Calculated properties

Formula & Symmetry & Case & Method & Energy relative to the unstrained structure [meV atom⁻¹] & Average of the two in-plane principal stresses (tension taken as positive) [GPa] \\
\hline
ordered In$_{1.5}$Ga$_{0.5}$O$_{3}$ & R3 & ε$_{biax}$ = +0.75% in the (0001) plane & PBEsol & 1.253 & 2.603 \\
ordered Hf$_{0.25}$Zr$_{0.75}$O$_{2}$ & P$\bar{4}$m2 & ε$_{biax}$ = +2.25% in the (100) plane & PBE & 7.508 & 4.581 \\